Simulation summary

[a search for surface states (r²SCAN)] MgBa2AsP [Cmc2_1]: calculated in-gap extent of unoccupied surface states below the bulk CBM = 0.00 eV, calculated intrusion of filled surface bands into the bulk gap = 0.00 eV, calculated energy range of the band gap covered by surface states = 0.00 eV
[r²SCAN] In5PdDy [P4/mmm]: heat of formation = -0.52 eV/atom
[an optimally tuned hybrid (PBE-based)] InIBr [C2]: tuned fraction of short-range exact exchange = 42.7 %, spread Ω of the Wannier function used in the optimal tuning = 2.22 Å²
[r²SCAN+rVV10] (1 1 0) Au5Cr3 surface [Cmmm]: surface energy per unit area = 1.64 J/m^2
[r²SCAN] Cu2Co3Ce [P6/mmm]: heat of formation = -0.07 eV/atom
[HSE06] GaNa3S3 [P2_1/c]: volume per atom = 22.8 Å³/atom
[r²SCAN] Pt3MoSi4 [Pnma], isolated Al impurity: Al solution enthalpy = -1.31 eV, solution enthalpy ΔH_sol of Al at the solid solubility limit = 0.10 eV, ΔV_rel(Al) = 0.6 Å³
[r²SCAN+D4] Zn8SbP7Se8S16 [Cm]: crystallographic density D_x = 3.89 g/cm^3, energy relative to competing phases = 61 meV per atom
[r²SCAN] Hf2AsP [P63/mmc]: B_0 = 141 GPa
[r²SCAN] Nd2Hf2O7 [Fd-3m], (331) surface: surface energy per unit area = 1.39 J/m^2
[r²SCAN] (20-21) hexagonal TaSi2 surface: vacuum work function = 4.43 eV; vs experiment: TaSi2 (P6222): work function = 4.71 eV (298 K)
[r²SCAN] (20-21) AlPtZr surface [P-62m]: surface energy per unit area = 1.91 J/m^2